The N-N pair (interstitial N) in Cu (space group Fm-3m) (108-site supercell) was studied in PBEsol on rescaled r2SCAN geometries (remark: not checked against measurements), where its Eb of the most stable configuration found (Eb > 0 for attraction) equals 0.124 eV.